Simulation summary

## Zn3Pd (space group I4/mmm), (213) slab
r²SCAN results
electron work function: 4.43 eV

## In15ScSb16 (space group Cm)
r²SCAN+rVV10 results
heat of formation: -0.21 eV per atom

## Ga5Au3Dy2 (space group Ibam), (130) slab
r²SCAN results
surface energy γ: 1.12 J m⁻²

## BaPt2O6 (space group P-31m)
r²SCAN results
magnetic moment per atom: 0.00 μB per atom

## AlGe (space group P2_1/c), (010) slab
r²SCAN results
remark: perhaps lowered by a distortion
surface energy γ: 0.64 J m⁻²

## BiSb3Te6 (space group R-3m)
r²SCAN+rVV10 results
bulk modulus: 30 GPa
experiment: Bi0.5Sb1.5Te3 (alloy, R-3m): bulk modulus 43.7 GPa (initial sample before powdering, 4 mass% excess Te, ultrasonic)

## SnZr2O6 (space group C2/m)
PBE0 results
calculated minimum direct band gap: 5.57 eV
density: 6.40 g cm⁻³
E_compound − E_competing phases: 86 meV atom⁻¹

## VAl6Lu17O36 (space group P1)
r²SCAN results
remark: the magnetic order is undecided
magnetic moment per atom: 0.03 μB per atom